Relaxed structures from a DFT study of the aqueous cleavage of the Si-Si bond of SiH2(NH2)-SiH3 (a cluster model of silicon-rich nitride) by HF2⁻; 3 further explicit waters

They can include metastable forms and fragments. Learned potentials proposed many of the starting structures.

The reactants' complex (2 F, 14 H, 1 N, 3 O and 2 Si atoms, charge -1, singlet), relaxed in B3LYP-D4 in a continuum of water:
22
pbc="F F F"
N 0.583 0.813 -0.719
Si -0.067 0.667 -2.407
Si -1.834 -0.876 -2.406
F 1.241 -1.51 0.298
F -1.275 1.324 1.031
O 0.573 1.677 2.902
O 2.343 -0.47 2.392
O -1.236 -1.341 1.342
H 1.357 1.483 -0.641
H 0.931 -0.128 -0.347
H 1.071 0.233 -3.25
H -0.498 2.028 -2.799
H -1.35 -2.209 -1.972
H -2.347 -0.965 -3.797
H -2.919 -0.411 -1.508
H 1.185 0.923 2.748
H -0.14 1.561 2.224
H -0.178 1.112 -0.022
H 2.299 -1.126 3.103
H 1.936 -0.921 1.596
H -1.338 -0.362 1.264
H -0.338 -1.503 0.968

The products' complex (2 F, 14 H, 1 N, 3 O and 2 Si atoms, charge -1, singlet), relaxed in B3LYP-D4 in a continuum of water:
22
pbc="F F F"
N -0.153 -1.378 1.001
Si -1.907 -0.666 0.179
Si -0.403 3.072 0.184
F -3.429 -0.124 -0.407
F 1.445 -0.3 -1.497
O 1.46 -2.864 -1.193
O -1.084 0 -1.096
O 2.814 0.471 0.573
H 0.519 -0.639 1.233
H -0.367 -1.868 1.875
H -2.313 -2.095 0.122
H -2.051 0.089 1.448
H -1.875 2.92 0.095
H 0.206 2.955 -1.162
H -0.091 4.415 0.737
H 0.341 -2.046 0.392
H 1.482 -1.885 -1.388
H 0.84 -3.235 -1.838
H -0.098 -0.117 -1.199
H 2.228 1.058 1.073
H 0.161 2.042 1.088
H 2.275 0.195 -0.221

An intermediate (2 F, 14 H, 1 N, 3 O and 2 Si atoms, charge -1, singlet), relaxed in B3LYP-D4 in a continuum of water:
22
pbc="F F F"
N -0.311 -3.655 -0.36
Si 0.646 -1.815 -0.286
Si -1.403 -0.664 -0.427
F 1.551 -0.287 -0.22
F 0.752 3.612 0.597
O 1.247 2.195 -1.555
O 1.492 1.507 1.98
O -1.82 3.488 0.825
H 0.374 -4.417 -0.314
H -0.962 -3.804 0.419
H 1.169 -2.253 1.029
H 1.349 -2.246 -1.517
H -2.585 -1.567 -0.357
H -1.517 0.327 0.678
H -1.482 0.088 -1.709
H -0.847 -3.799 -1.222
H 1.058 2.761 -0.759
H 1.371 1.303 -1.183
H 1.216 2.327 1.488
H 1.543 0.827 1.284
H -0.824 3.53 0.736
H -2.019 2.542 0.873

An intermediate (2 F, 14 H, 1 N, 3 O and 2 Si atoms, charge -1, singlet), relaxed in B3LYP-D4 in a continuum of water:
22
pbc="F F F"
N -0.176 1.33 -0.082
Si 1.294 0.208 -0.971
Si -0.126 -0.268 -2.87
F 2.212 0.576 0.512
F 0.61 -1.158 -0.051
O -1.939 -1.706 0.494
O 1.141 0.292 2.954
O -1.643 -0.067 2.79
H -0.878 0.784 0.426
H -0.677 1.893 -0.774
H 2.426 -0.668 -1.502
H 1.769 1.514 -1.611
H -0.664 -1.667 -3.001
H -1.356 0.584 -3.047
H 0.627 -0.059 -4.156
H 0.228 1.985 0.594
H -2.486 -1.297 -0.193
H -1.01 -1.549 0.205
H 1.559 0.346 2.063
H 1.561 -0.47 3.382
H -0.666 0.037 2.826
H -1.804 -0.641 2.011

An intermediate (2 F, 14 H, 1 N, 3 O and 2 Si atoms, charge -1, singlet), relaxed in B3LYP-D4 in a continuum of water:
22
pbc="F F F"
N 2.136 1.211 0.003
Si 1.983 -0.451 1.108
Si -1.239 -1.387 -2.229
F 1.803 -1.821 2.1
F 1.218 0.505 2.227
O -2.389 -1.397 0.913
O -0.631 1.982 -0.743
O -1.556 1.089 1.713
H 1.208 1.578 -0.279
H 2.636 1.969 0.48
H 3.46 -0.491 1.161
H 1.17 -1.022 0.016
H -2 -1.646 -3.529
H -0.654 -0.035 -2.662
H 0.001 -2.208 -2.579
H 2.654 1.019 -0.861
H -3.355 -1.486 0.875
H -2.094 -1.438 -0.051
H -1.887 0.189 1.466
H -0.763 1.228 -1.348
H -1.022 1.684 0.114
H -0.68 0.927 2.104
